First-principles data

hexagonal diamond (C), biaxially strained by +1.6% in the (0001) plane, cell otherwise fixed by DFT (PBE) => hole mass (harmonic mean over directions) 0.458 m_e, energy relative to the unstrained cell 11.00 meV/atom, mean in-plane stress, positive in tension 19.02 GPa [measured: C (diamond, Fd-3m): hole mass 1.1 m_e (single crystal, 1e+16 carriers per cm³, 300 K, type IIb, p-type, optical)]
YScGa2O6 (P-3m1, No. 164), under biaxial strain of -1.5% in the (10-10) plane by DFT (PBEsol) => hole mass (harmonic mean over directions) 1.123 m_e, energy relative to the unstrained cell 4.669 meV/atom, mean in-plane stress, positive in tension -4.128 GPa
ScYGa2N4 (R3m, No. 160) by DFT (PBE) => hole mass (harmonic mean over directions) 0.482 m_e
Al4AsPSb2 (P1, No. 1) by DFT (PBE) (remark: doubtful) => hole mass (harmonic mean over directions) 0.364 m_e
MgPbO2 (P4mm) by rev-vdW-DF2 (remark: doubtful) => hole mass (harmonic mean over directions) 1.166 m_e
Ge4ScBi3Te10 (Pm, No. 6) by LAK => hole mass (harmonic mean over directions) 0.168 m_e
InGa3Al2N6 (Pm), -1% uniaxial strain along [010] by r2SCAN meta-GGA (remark: doubtful) => hole mass (harmonic mean over directions) 0.566 m_e
h-BN (P63/mmc), +1.6% uniaxial strain along [11-20] by rev-vdW-DF2 (remark: doubtful) => hole mass (harmonic mean over directions) 0.978 m_e
RbKAl2F8 (Cmmm, No. 65) by rVV10 (remark: doubtful) => hole mass (harmonic mean over directions) 3.229 m_e
Sc2CrFeO6 (R3, No. 146) by RPBE (remark: doubtful) => hole mass (harmonic mean over directions) 2.569 m_e
Pb4S2SeTe (Pmm2) by TASK => hole mass (harmonic mean over directions) 0.195 m_e
Sc2Ge2Te5 (P-3m1, No. 164) by DFT (PBE) => hole mass (harmonic mean over directions) 0.643 m_e